[DFT-r2SCAN] α-quartz SiO₂ (P3₂21), nitrogen–copper defect pair (N_{O}–Cuᵢ), ground-state configuration in each charge state (remark: one charge would lose its carrier to a band; not checked against measurements): (2+/+) level relative to the valence band maximum = -0.05 eV, linear pressure coefficient of ε(+2/+1) − E_VBM = 51 meV/GPa, pressure coefficient of E_C − ε(+2/+1) = 42 meV/GPa
[r2SCAN+rVV10] pristine Ru(0001), band of the symmetric Ru-N stretch of NH bonded to N and two Ru (mixed with the skeletal bend at NH bonded to N and two Ru; skeletal bend at Ru bonded to N and 9 Ru; one mode per cell) at the reacting site after the step N2H4 → NHNH2* + H* (N2H4 dissociates at a bond to H), 1.0 nm² per periodic cell (remark: the product may have lower forms): ⟨d⟩ of the stretching bonds = 2.115 Å, axial component of the bond's Cartesian interatomic force constant = 6.2 eV/Å², relative contribution of the named vibration to the band = 43 %
[ωB97X-D3(BJ)] gas-phase ligand exchange Rh(C2H4)2Cp + AlH3 → RhH(C2H4)2 + AlH2Cp: reaction entropy change ΔS at 298 K and a pressure of 1 bar = 41.2 J/(mol K), zero-point energy correction to the reaction enthalpy = 0.0 kJ/mol
[DFT-r2SCAN] amorphous ternary oxide containing indium and gallium in a mole ratio of 1 to 5, O atom (bonded to 3 Ga; 3.64 Å from the defect) at interstitial H (charge +1; as a hydroxyl; nearest metals Ga at 2.4 Å, Ga at 2.5 Å, In at 2.7 Å, Ga at 2.8 Å and Ga at 3.0 Å) (remark: not checked against measurements; a learned potential made the glass; without the cell's charged background, about 0.2 eV higher per unit of positive charge; with the core hole its sign may differ): initial-state O 1s core-level binding energy shift relative to the O average in the defect-free film = 0.42 eV, initial-state O 1s core-level binding energy shift relative to the same atom in the defect-free structure = 0.09 eV
[transition-state theory on r2SCAN+rVV10] amorphous HfO₂ surface with an OH density of 6.7 nm⁻², reaction SiMe3(NEt2) → SiMe3* + NEt2* (SiMe3(NEt2) = (diethylamino)trimethylsilane), lateral cell area 1.19 nm², under 10 Pa of gas (remark: this method missed its lab check on sticking probabilities; a product has no bond to the surface, and might desorb; one patch of a glass that a learned potential made; the product can fall back, so it assumes a further step that takes 1 s; with estimated vibrations): lg(r_net / s⁻¹) per site, competing pathways excluded, T = 150 °C = -11.5, lg(r_net / s⁻¹) per site, competing pathways excluded, T = 250 °C = -12.2, lg(r_net / s⁻¹) per site, competing pathways excluded, T = 350 °C = -13.0, lg(r_net / s⁻¹) per site, competing pathways excluded, T = 450 °C = -13.6
[LAK on r2SCAN geometries] non-crystalline In–Ga–Zn oxide with [In]:[Ga]:[Zn] = 1:3:2, Ga atom (bonded to 4 O; 2.98 Å from the defect) at an O vacancy holding two H (charge +2; as one H on metal and a hydroxyl; the missing O was bonded to 2 Ga and 1 Zn; nearest metals Ga at 1.9 Å, Ga at 2.0 Å, Zn at 2.9 Å, Ga at 3.3 Å and Ga at 3.3 Å) (remark: such values missed their lab check; a learned potential made the glass): ⁷¹Ga quadrupole coupling constant (C_Q) = -13.5 MHz
[DFT-r2SCAN] polar orthorhombic (Pca21) Hf0.5Zr0.5O2 with Ge on 3.12% of the cation sites and Ti on 3.12% of the cation sites, stress-free, one quasi-random Hf15Zr15GeTiO64 cell (remark: not checked against measurements): bulk modulus K (VRH) = 181 GPa, G_VRH = 99 GPa
[HSE06 on r2SCAN+rVV10 geometries] Ca-Zr co-doped wurtzite AlN with 8.33% Ca and 8.33% Zr on the cation sites, (0001) thin film under 0% biaxial strain, one quasirandom Al₄₀Ca₄Zr₄N₄₈ supercell (remark: this method missed its lab check): computed band gap (counting any defect levels) = 3.46 eV
[RPBE//rev-vdW-DF2] SiI₄(ads) → SiI₃(ads) + I(ads) on tetragonal MoSi₂(112) (Si termination, Si precoverage 7.3 nm⁻²), slab cell with a surface area of 1.24 nm² (remark: the search may have missed a lower arrangement of the layer): TS energy vs. gas-phase reactant = 0.94 eV
[DFT-r2SCAN] amorphous ternary oxide containing indium and zinc in a mole ratio of 1 to 5, Zn atom (neighbours O at 1.95, 2.02, 2.02 and 2.11 Å; H at 1.69 Å; nearest metal Zn at 2.95 Å; 1.69 Å from the defect) at interstitial H (charge 0; as H on metal; nearest metals Zn at 1.7 Å, Zn at 1.7 Å, Zn at 2.4 Å, Zn at 2.7 Å and Zn at 2.8 Å) (remark: a learned potential made the glass; this form is never the stable one in HSE06): s-like net spin within the atom's PAW radius = -0.009 electrons, atomic p spin population (PAW sphere) = -0.005 electrons, d-orbital spin population in the atom's PAW sphere = 0.099 electrons
[r2SCAN+rVV10//rev-vdW-DF2] decomposition of surface-bound CHCCHCO to surface-bound CHCCHC and oxygen adatom on Rh(111) (remark: the same calculation in rev-vdW-DF2 missed its lab check; the slab's lower magnetic state isn't used): activation barrier relative to the adsorbed reactant = 1.73 eV, TS energy vs. gas-phase reactant = -2.90 eV
[HSE06 (partly with r2SCAN force constants) + T-matrix and Boltzmann transport] wurtzite InN (P63mc), P on In's site, charge +2, no free-carrier scattering, 1e20 defects/cm³ (remark: the same calculation in r2SCAN missed its lab check on dopants that give free carriers; the defect's scattering is probably a little low): lattice thermal conductivity perpendicular to the c axis at 300 K = 59.3 W/(m K), c-axis lattice thermal conductivity κ_L at 300 K = 61.9 W/(m K)
[DFT-HSE06] amorphous HfO2 on amorphous In2O3, Hf atom (bonded to 8 O at 2.05 to 2.63 Å; 2.4 Å into the amorphous HfO2 from the interface) in a stack (remark: one small model of the interface): q_Hf (IAO, ground state) = 1.50 e
[DD-r2SCAN] wurtzite GaN (P63mc), interstitial W, net spin 1 μB at charge +5 and 0 μB at charge +4 (remark: an unsure charge correction): generalised configuration coordinate offset ΔQ between the +5 and +4 charge states = 1.79 amu^½ Å, largest shift in atomic position between the relaxed +5 and +4 charge states = 0.11 Å
[rev-vdW-DF2] surface reaction CH₂OH_ads → CH₂_ads + OH_ads over Mo(110) (remark: this method missed its lab check): activation barrier relative to the adsorbed reactant = 0.21 eV
[DFT-HSE06] Si, arsenic at an interstitial site (Asᵢ), ground-state configuration in each charge state: Fermi level above E_V at which the stable charge state changes between +1 and 0, for a hydrostatic volume change of -1.5% = 0.348 eV, Fermi level above E_V at which the stable charge state changes between +1 and 0, for a hydrostatic volume change of +1.5% = 0.414 eV, (+1/0) transition level above the valence band maximum under +2% biaxial (001) in-plane strain, for the lowest-energy orientation = 0.405 eV, thermodynamic transition level (+1/0) relative to the valence band maximum, uniaxial stress along [110] giving -1% strain, energetically preferred orientation = 0.271 eV, thermodynamic transition level (+1/0) relative to the valence band maximum, uniaxial stress along [110] giving +1% strain, energetically preferred orientation = 0.326 eV